Within DFT (r2SCAN), ScRh2Ga in Fm-3m is found to have a cell volume per atom of 15 Å^3/atom.

Ni$_9$Al$_2$Sn in P4/mmm, No. 123 was studied in DFT (r2SCAN), where its cell volume per atom equals 12 Å^3/atom.

Zr$_8$Sn in I4/mmm, No. 139 was studied in DFT (r2SCAN), where its cell volume per atom equals 23 Å^3/atom.

Within DFT (r2SCAN), Cu$_2$TiSb in P4/mmm, No. 123 is found to have a cell volume per atom of 15 Å^3/atom.

Within DFT (r2SCAN), ScPt$_5$Ga in P4/mmm, No. 123 is found to have a cell volume per atom of 16 Å^3/atom.

La$_3$ScTe$_4$ in Cmmm, No. 65 was studied in r²SCAN+rVV10, where its cell volume per atom equals 32 Å^3/atom.

Sc4SnC2Bi in P-6m2 was studied in DFT (r2SCAN), where its cell volume per atom equals 19 Å^3/atom.

Within DFT (r2SCAN), W$_2$Mo$_9$ in C2/m, No. 12 is found to have a cell volume per atom of 16 Å^3/atom.